monoclinic HfO2 (P21/c), Al on Hf's site next to Y on Hf's site | PBE0 (remark: the host may rearrange around Al_Hf–Y_Hf(0); the host may rearrange around Al_Hf(+1)) | Eb for Al_{Hf}⁺ + Y_{Hf}⁻ -> (Al_{Hf}-Y_{Hf})⁰ (positive means attraction) 1.70 eV